DFT results

At the r2SCAN level, magnesium nitride in R-3c shows a net magnetic moment of 0.00 μB/atom.

According to r2SCAN, MgAl2GeO6 in R-3 has a net magnetic moment of 0.00 μB/atom.

According to r2SCAN, Sc2SnO2 in I4/mmm has a net magnetic moment of 0.00 μB/atom.

At the r²SCAN+rVV10 level, Mg2VSe4F in P21/m (remark: the magnetic order is undecided) shows a net magnetic moment of 0.00 μB/atom.

According to r2SCAN, In3Ti2N5 in I4/mmm has a net magnetic moment of 0.00 μB/atom.

At the r²SCAN+U level, Mn2Rh2S5 in P3m1 shows a net magnetic moment of 0.00 μB/atom.

At the r²SCAN+rVV10 level, TiCu4As2P2 in P-3m1 shows a net magnetic moment of 0.00 μB/atom.

At the r²SCAN+rVV10 level, CuAl2SbO6 in R3 shows a net magnetic moment of 0.00 μB/atom.

At the r2SCAN level, CrTh2N4 in I4/mmm (remark: the magnetic order is undecided) shows a net magnetic moment of 0.00 μB/atom.

According to r2SCAN, TiNbNi2 in P4/mmm has a net magnetic moment of 0.00 μB/atom.

At the r2SCAN level, ordered Ba0.5Sr0.5Ge2 in P-3m1 shows a net magnetic moment of 0.00 μB/atom.

According to r²SCAN+U, MgCr(O2)(PO4) in C2/m has a net magnetic moment of 0.00 μB/atom.